Crystal  System  Functional  Remark  Result
a shorted capacitor of tetragonal (P4mm) BaTiO3 (001) between Ru(0001) electrodes  11 cation planes thick, ending in TiO2, hcp Ru strained to fit the film, abrupt single-domain model  r2SCAN+rVV10  not checked against measurements  strain normal to the interface at the film's mid-thickness, taking bulk with the same in-plane lattice as zero -1.2 %; mean out-of-plane polar shift between the cation and anion sublattices in the bulk 0.14 angstrom
a shorted capacitor of wurtzite ZnO (0001) between Ag(111) electrodes  8 cation planes thick, fcc Ag strained to fit the film, abrupt single-domain model  r2SCAN+rVV10  not checked against measurements  strain normal to the interface at the film's mid-thickness, taking bulk with the same in-plane lattice as zero -0.1 %; mean out-of-plane polar shift between the cation and anion sublattices in the bulk 0.63 angstrom
MFM capacitor of P4mm-phase PbTiO3 (001) with its O-terminated IrO2(110) top and bottom electrodes shorted  11 cation planes thick, ending in TiO2, rutile IrO2 strained to fit the film, abrupt single-domain model  r2SCAN+rVV10  not checked against measurements; an electrode reconstructed  strain normal to the interface at the film's mid-thickness, taking bulk with the same in-plane lattice as zero -1.6 %
a shorted capacitor of tetragonal (P4mm) BaTiO3 (001) on SrO-ended SrRuO3(001) and under Ir(001)  17 cation planes thick, ending in TiO2, cubic perovskite SrRuO3 and fcc Ir strained to fit the film, abrupt single-domain model, polarized away from the top interface, reached by spontaneous reversal from the opposite polarity  r2SCAN+rVV10  not checked against measurements  strain normal to the interface at the film's mid-thickness, taking bulk with the same in-plane lattice as zero -0.3 %; mean out-of-plane polar shift between the cation and anion sublattices in the bulk 0.14 angstrom
short-circuited Pt(001)/BaTiO3(001)/Pt(001) capacitor with a tetragonal P4mm film  17 cation planes thick, ending in TiO2, fcc Pt strained to fit the film, abrupt single-domain model, with Al in place of all the outermost cations at its top interface, polarized toward the top interface, reached by spontaneous reversal from the opposite polarity  r2SCAN+rVV10  not checked against measurements  strain normal to the interface at the film's mid-thickness, taking bulk with the same in-plane lattice as zero -0.6 %; mean out-of-plane polar shift between the cation and anion sublattices in the bulk 0.14 angstrom